With harmonic transition-state theory on r2SCAN+rVV10//rev-vdW-DF2, we obtain for the reaction Ru(acac)2(CO)2* + O* → Ru(CH3C(O)CHC(CH2)O)(acac)(CO)2* + OH* on Ru(0001) (acac: acetylacetonate) (remark: the same calculation in rev-vdW-DF2 missed its lab check on barriers) a common logarithm of the rate constant of the forward reaction in s⁻¹ per site, at 200 °C and unit coverages of -0.7, a common logarithm of the rate constant of the forward reaction in s⁻¹ per site, at 300 °C and unit coverages of 1.8, a common logarithm of the rate constant of the forward reaction in s⁻¹ per site, at 400 °C and unit coverages of 3.5 and a log10 of the site-normalized backward rate constant in s⁻¹ at unit coverages, 300 °C of -7.5.

With harmonic transition-state theory on optB88-vdW//rev-vdW-DF2, we obtain for Al(CH₃)₃* → Al(CH₃)₂* + CH₃* on Mo(321) (remark: the same calculation in rev-vdW-DF2 missed its lab check on barriers; no saddle was found on the path) a log₁₀ of the forward rate constant k_f (s⁻¹) at 200 °C of 12.4, a log₁₀ of the forward rate constant k_f (s⁻¹) at 300 °C of 12.6, a log₁₀ of the forward rate constant k_f (s⁻¹) at 400 °C of 12.6, a log10 of the site-normalized backward rate constant in s⁻¹ at unit coverages, 300 °C of 5.6 and a log10 of the probability of reaction per surface impingement from the gas at 300 °C of 0.0.